Calculations on Ir₁₀La₆Pd₂Sb₉Sc₃ [P2] (long dopant–dopant distance) with HSE06 yield a near-Fermi-level density of states (DOS, window half-width ≈ 0.4 eV) of 0.421 states/eV per atom.
With HISS, we obtain for CaCuGa₂Pd(100) [I4̄m2] (film 8.5 angstroms in thickness) (remark: doubtful) a near-Fermi-level density of states (DOS, window half-width ≈ 0.2 eV) of 0.352 states/eV per atom.
With HSE06, we obtain for the (110) surface of RbTlS [C2/m] (12.6 Å film) a calculated Eg of 1.98 eV.
Calculations on the (11-20) surface of Zn2In2O5 [R3m] (5.2 Å film) with HSEsol+SOC yield a calculated Eg of 2.24 eV. Measurements on Zn2In2O5 (phase not stated) find a band gap of 2.9 eV (3.6e+20 carriers per cm³).
Calculations on MgPb₃S₄(112̄0) [R3̄m] (film 6.1 angstroms in thickness) with HISS yield a valence band maximum below the vacuum level of 5.20 eV.
Calculations on Rh₂ScSi [I4/mmm] with r2SCAN yield a near-Fermi-level density of states (DOS, window half-width ≈ 0.2 eV) of 0.275 states/eV per atom and a Fermi velocity averaged over the Fermi surface of 6.679 10⁵ m/s.
Calculations on an Al dopant on a Co site (AlCo) in Co₃Cu₂Y [P6/mmm] (1-in-18 replacement) with r2SCAN yield a near-Fermi-level density of states (DOS, window half-width ≈ 0.4 eV) of 0.620 states/eV per atom, a spin polarisation near the Fermi level of -38.80 %, a M_tot per cell of 23.76 μ_B and a highest spin moment of any atom of 1.758 μ_B.
Calculations on Ba₅Sb₄(001) [Cmce] (film 18.0 angstroms in thickness) with sX-LDA yield a valence band maximum below the vacuum level of 2.77 eV.
Calculations on GaTi₃Zn₂ [P4/mmm] with SevenNet-l3i5 (machine-learned potential) yield a C44 of 61.12 GPa and a Voigt-Reuss-Hill Poisson ratio ν_VRH of 0.364.
With rVV10, we obtain for a Te dopant on a Se site (TeSe) (3-fold site) in ClSe₂ [C2/m] (1-in-24 replacement) a ΔE_sub of -0.23 eV.
With rev-vdW-DF2+U, we obtain for a Si dopant on a B site (SiB) in BHO₄Zn₂ [P2₁] (with 25% silicon) a M_tot per cell of 1 μ_B and a highest spin moment of any atom of 0.209 μ_B.
With HSE12, we obtain for the (101) surface of V2Sn [I4/mmm] (6.1 Å film) a work function φ of 3.52 eV.
With r2SCAN, we obtain for Ge₂Ni₃Pt [P4mm] a formation energy from the elements of -0.30 eV/atom.
Calculations on Br₃K₂Tl [Immm] with HSE06 yield a calculated direct gap Eg,dir of 4.582 eV.
With HSE06, we obtain for a neutral vacant O site (VO) (4-fold site) in In₂TiO₅ (indium titanate) [Cmcm] (periodic cell with 32 atoms) a mean outward relaxation of the nearest neighbours around the defect of -0.006 Å and a displacement d_max of the most displaced host atom of 0.395 Å.
With r²SCAN+D3(BJ)-ATM, we obtain for a neutral La-on-Pt antisite in SrLaPt2P2 [P63/mmc] (48-atom cell) a near-Fermi-level density of states (DOS, window half-width ≈ 0.4 eV) of 0.317 states/eV per atom.
Calculations on an isolated sheet of S₆Sn₂Ti [R3̄] (1L nanosheet) with HSE06+D3 yield a calculated Eg of 1.44 eV.
Calculations on AlPdRhZr [I4̄m2] with r2SCAN yield a near-Fermi-level density of states (DOS, window half-width ≈ 0.2 eV) of 0.341 states/eV per atom and a Fermi velocity averaged over the Fermi surface of 2.882 10⁵ m/s.
Calculations on an In dopant on an Al site (In_{Al}) in AlIr₃V₂ [P4/mmm] (1-in-4 replacement) with AM05 (remark: doubtful: it includes the strain energy of another functional's geometry) yield a ΔE_sub of 2.27 eV.
Calculations on CdS₂TeZn₂ [Imm2] with HSE06 yield a calculated largest Eg near the Fermi energy of 1.541 eV and a calculated energy of the lowest unoccupied state relative to the highest occupied state of 1.541 eV.
Calculations on PuRu(110) [Pm3̄m] (film 7.0 angstroms in thickness) with WC (remark: doubtful: it includes the strain energy of another functional's geometry) yield a specific surface energy of 1.31 J/m².
Calculations on BaIrO₆Sc [P312] with SevenNet-l3i5 (machine-learned potential) yield a C44 of 27.14 GPa, a Voigt-Reuss-Hill Poisson ratio ν_VRH of 0.329, a speed of sound (longitudinal, polycrystalline) of 4.366 km/s, a vt (polycrystal) of 2.207 km/s and a θD from the mean sound velocity of 291.1 K.
Calculations on Rb₄STe [R3̄m] with MACE-MPA-0+D3(BJ) (machine-learned potential) yield a B0 of 15 GPa.
Calculations on NiAs-type niobium monosulfide(112̄0) (film 4.9 angstroms in thickness) with PBEsol (remark: doubtful) yield a near-Fermi-level density of states (DOS, window half-width ≈ 0.2 eV) of 0.842 states/eV per atom.